At the DFT-r2SCAN level, Eu2RhSi3 in Pmm2, No. 25 shows a magnetic moment of 0.01 μB/atom. According to DFT-HSE06, AgSiAsTe in I212121 has a calculated least direct gap of 1.17 eV. At the DFT-r2SCAN level, Ra2IrO5 in P4/mmm, No. 123 shows a density of 8.32 g/cm³ and a cohesive energy of 4.95 eV/atom. At the DFT-r2SCAN level, Rb2C2O4(CO3) in P21 shows a volume of 17.0 Å³/atom. According to r²SCAN+D3, NaLi2VO4 in I-42m has a volume of 10.9 Å³/atom. At the DFT-PBE level, Cs4HfTe4 in P-43m, No. 215 shows a volume of 52.6 Å³/atom. According to DFT-r2SCAN, Mn2FeMoO6 in R3, No. 146 has a volume of 10.8 Å³/atom. According to r²SCAN+U+rVV10, Rb2MnBrCl4 in P4/mmm, No. 123 has a magnetic moment of 0.00 μB/atom. At the r²SCAN+rVV10 level, Pb3La2Cl12 in P-3 (no spin) shows a shear modulus of 18.8 GPa and a Young's modulus of 49.3 GPa. At the DFT-r2SCAN level, LiSrBi in Pnma, No. 62 shows a volume of 29.0 Å³/atom. According to r²SCAN+rVV10, Ba3ZnN in C2/m, No. 12 has a magnetic moment of 0.00 μB/atom. According to r²SCAN+rVV10, NaAl(CO3)2 in C2/c, No. 15 has a density of 2.90 g/cm³, an energy above competing phases of 21 meV/atom and a cohesive energy of 5.85 eV/atom.